Computed values

tricarbonyl(1,3-cyclohexadiene)ruthenium adsorbed on dried amorphous SiO2, with strained, exposed Si and 1.4 free OH per nm², coverage 0.69 per nm², intact by ωB97M-V//r2SCAN+rVV10 (remark: the same calculation in r2SCAN+rVV10 missed its lab check; one small patch, and a learned potential made the glass; the surface is metastable, as it has a lower form) -> adsorption energy, defined as E(adsorbate/surface) − E(surface) − E(free adsorbate) -0.79 eV
SiMe4 adsorbed on hydroxylated monoclinic HfO2(-111), with 2.3 terminal OH and 2.3 bridging OH per nm², coverage 0.76 per nm², intact by HSE06-D3//r2SCAN+rVV10 (remark: not checked against measurements) -> adsorption energy, defined as E(adsorbate/surface) − E(surface) − E(free adsorbate) -0.77 eV
HBr/Si(111):Cl, with each top-layer Si bonded to a single Cl, non-dissociative adsorption, θ = 0.87 nm⁻² by r2SCAN+rVV10 (remark: not checked against measurements) -> adsorption energy, defined as E(adsorbate/surface) − E(surface) − E(free adsorbate) -0.16 eV
CH3Br on Mo(321) by rev-vdW-DF2 (remark: this method missed its lab check) -> energy of adsorption (negative = exothermic) -1.03 eV, formation energy relative to CH4(g), HBr(g) and H2(g) -0.27 eV
SiMe3(NMe2) adsorbed on hydroxylated wurtzite ZnO(0001), with 5.6 bridging OH per nm², non-dissociative adsorption, θ = 0.92 nm⁻² by ωB97M-V//r2SCAN+rVV10 (remark: not checked against measurements; the slab has an unscreened polarization field; a bond of the surface opens) -> adsorption energy, defined as E(adsorbate/surface) − E(surface) − E(free adsorbate) -0.99 eV
W(NtBu)2(NMe2)2 adsorbed on bare α-Al2O3(0001), non-dissociative adsorption, θ = 0.73 nm⁻² by r2SCAN+rVV10 (remark: not checked against measurements) -> adsorption energy, defined as E(adsorbate/surface) − E(surface) − E(free adsorbate) -3.98 eV
aluminum acetylacetonate, Al(acac)3, on clean Cu(111), non-dissociative adsorption, θ = 0.67 nm⁻² by r2SCAN+rVV10 (remark: this method missed its lab check) -> adsorption energy, defined as E(adsorbate/surface) − E(surface) − E(free adsorbate) -1.13 eV
AlMe3 adsorbed on bare InP(110), coverage 0.68 per nm², intact by r2SCAN+rVV10 (remark: this method missed its lab check; counts from the monomer, though the vapour can be largely dimers) -> adsorption energy, defined as E(adsorbate/surface) − E(surface) − E(free adsorbate) -1.45 eV
Hf(OMe)4 adsorbed on β-Si3N4(0001) with 6.0 NH2 and 6.0 NH per nm², non-dissociative adsorption, θ = 0.67 nm⁻² by RPBE-D3//r2SCAN+rVV10 (remark: not checked against measurements; counts from the monomer, though the vapour can be largely dimers) -> adsorption energy, defined as E(adsorbate/surface) − E(surface) − E(free adsorbate) -1.18 eV
NH3/InAs(110) adsorption system with a bare substrate, non-dissociative adsorption, θ = 0.64 nm⁻² by ωB97M-V//r2SCAN+rVV10 (remark: the same calculation in r2SCAN+rVV10 missed its lab check) -> adsorption energy, defined as E(adsorbate/surface) − E(surface) − E(free adsorbate) -1.17 eV
SiHI3 adsorbed on Si-terminated C49-TiSi2(021) (axes a < c < b) by r2SCAN+rVV10//rev-vdW-DF2 (remark: the same calculation in rev-vdW-DF2 missed its lab check) -> energy of adsorption (negative = exothermic) -0.56 eV, formation energy relative to HI(g), SiH4(g) and H2(g) -2.66 eV
CH3 adsorbed on Ru(0001)-(2×2)-O with 0.25 ML O in hcp hollows, non-dissociative adsorption, θ = 0.99 nm⁻² by r2SCAN+rVV10 in VASP (remark: not checked against measurements) -> adsorption energy, defined as E(adsorbate/surface) − E(surface) − E(free adsorbate) -2.02 eV
RuF5 adsorbed on Al-terminated RuAl(100) by RPBE//rev-vdW-DF2 (remark: the same calculation in rev-vdW-DF2 missed its lab check) -> energy of adsorption (negative = exothermic) -7.77 eV, formation energy with Ru(s), HF(g) and H2(g) as reference states -3.61 eV
H2O on a TiN(111) slab whose next N layer is fully exchanged for O, non-dissociative adsorption, θ = 1.08 nm⁻² by rev-vdW-DF2 (remark: not checked against measurements; an idealized termination) -> adsorption energy, defined as E(adsorbate/surface) − E(surface) − E(free adsorbate) -0.18 eV